When a N(i)-Ta(Hf) pair in monoclinic hafnia in #14 (ground-state structure at each charge state q) is calculated with HSE06 (remark: the pair may not be bound; not checked against measurements), the CTL (+2/0) referenced to the valence band edge, cell volume changed hydrostatically by -1.5% is 2.239 eV, the CTL (+2/0) referenced to the valence band edge, cell volume changed hydrostatically by +1.5% is 2.147 eV, the defect level E(+2/0) − Ev, (001) biaxial strain of -2% is 2.148 eV, the defect level E(+2/0) − Ev, (001) biaxial strain of +2% is 2.259 eV, the CTL (+2/0) referenced to the valence band edge at -1% strain, uniaxial loading along [100] is 2.225 eV and the CTL (+2/0) referenced to the valence band edge at +1% strain, uniaxial loading along [100] is 2.143 eV. We ran HSE06 on C on Si's site next to interstitial C in 4H-SiC in P63mc (in its lowest form at each charge) (remark: not checked against measurements) and found that its CTL (+2/+1) referenced to the valence band edge, cell volume changed hydrostatically by -1.5% is 1.110 eV, its CTL (+2/+1) referenced to the valence band edge, cell volume changed hydrostatically by +1.5% is 1.102 eV, its defect level E(+2/+1) − Ev, (001) biaxial strain of -2% is 1.020 eV, its defect level E(+2/+1) − Ev, (001) biaxial strain of +2% is 1.041 eV, its thermodynamic transition level (+2/+1) relative to the valence band maximum, uniaxial stress along [100] giving -1% strain, energetically preferred orientation is 1.048 eV and its thermodynamic transition level (+2/+1) relative to the valence band maximum, uniaxial stress along [100] giving +1% strain, energetically preferred orientation is 1.080 eV.